Simulation summary

Q: What does HSE06 give for SmPSe4 in No. 2 (remark: 4f levels left out)?
A: The calculated band gap is 2.01 eV.

Q: What does HSE06 give for BAsO3 in No. 2?
A: The calculated band gap is 5.57 eV.

Q: What does HSE06 give for Zn2Sn2Sb3As in No. 5?
A: The calculated band gap is 0.47 eV.

Q: What does HSE06 give for RaPbSi2O6 in No. 63?
A: The calculated band gap is 5.07 eV.

Task: estimate the HSE06 result for CaZn2MnF8 in No. 82.
Answer: calculated band gap 5.31 eV

Q: What does HSE06 give for Ti3SCl7 in No. 143?
A: The calculated band gap is 2.42 eV.

Q: What does HSE06 give for SrAg2PbF8 in No. 47?
A: The calculated band gap is 1.03 eV.

Q: What does r²SCAN give for SrRuGe3 in P63/mmc?
A: The calculated band gap is 0.00 eV.

Task: estimate the HSE06 result for AuInTe2 in No. 60.
Answer: calculated band gap 1.70 eV

Task: estimate the HSE06 result for Ce(SeO3)2 in P21/c.
Answer: calculated band gap 2.63 eV

Task: estimate the HSE06 result for UWO5 in No. 17.
Answer: calculated band gap 1.06 eV

Q: What does r²SCAN give for Li2Sc2NiPdPb2 in P-4m2?
A: The calculated band gap is 0.26 eV.

Task: estimate the HSE06 result for C20H14ClNO3 in No. 2.
Answer: calculated band gap 3.38 eV

Task: estimate the HSE06 result for Mg3Pd7P2 in No. 65.
Answer: calculated band gap 0.00 eV

Task: estimate the r2SCAN+rVV10 result for C2H6PONSCl2 in No. 2.
Answer: calculated band gap 4.26 eV

Q: What does HSE06 give for CrMn2As3 in No. 10?
A: The calculated band gap is 0.00 eV.

Task: estimate the HSE06 result for Y3TeO7 in No. 63.
Answer: calculated band gap 0.00 eV

Task: estimate the r²SCAN result for Eu2Os2Si2B in No. 12.
Answer: calculated band gap 0.00 eV

Task: estimate the r²SCAN result for Lu2Co2Pb in No. 65.
Answer: calculated band gap 0.00 eV

Task: estimate the HSE06 result for CuIn2S4 in No. 227.
Answer: calculated band gap 0.00 eV

Q: What does r2SCAN+rVV10 give for Rb3Bi5Cu2S10 in No. 58?
A: The calculated band gap is 0.78 eV.

Q: What does r²SCAN give for Th2Ni17-type Ti2Be17?
A: The calculated band gap is 0.00 eV.

Q: What does HSE06 give for LaCo2SnSb in No. 129?
A: The calculated band gap is 0.00 eV.

Task: estimate the r²SCAN result for WCo2 in No. 194.
Answer: calculated band gap 0.00 eV